formula, system, method, remark, result
clean (110) surface of tungsten, "reaction HfCl4 → HfCl3* + Cl* at a full inhibitor layer of diethyl disulfide (bound by Et2S2 → 2 C2H5S*; 2.7 per nm²), less one molecule per cell,, 1.48 nm² surface unit cell", r2SCAN+rVV10, "the inhibitors move aside, over an unknown barrier", Bader charge of the reacting W atom at the transition state 0.09 e; Bader charge of the reacting Hf atom at the transition state 2.02 e; Bader charge of the reacting Cl atom at the transition state -0.66 e
bare monoclinic WO3(001), "reaction SiMe3(NMe2) → SiMe3* + NMe2* (dissociative adsorption), 1.08 nm² cell", r2SCAN+rVV10, -, Bader charge of the reacting W atom at the transition state 3.13 e; Bader charge of the reacting O atom at the transition state -1.14 e; Bader charge of the reacting Si atom at the transition state 2.88 e; Bader charge of the reacting N atom at the transition state -1.17 e